Calculated properties

Bi4Br2O5 [P21]; r²SCAN; Bi 6s electron count per atom (filled states): 1.7; bismuth 6s band centre (filled states only, valence band top at zero): -8.06 eV; Bi 6p electron count per atom (filled states): 1.4; bismuth 6p band centre (filled states only, valence band top at zero): -3.14 eV; O 2p electron count per atom (filled states): 5.0; oxygen 2p band centre (filled states only, valence band top at zero): -2.32 eV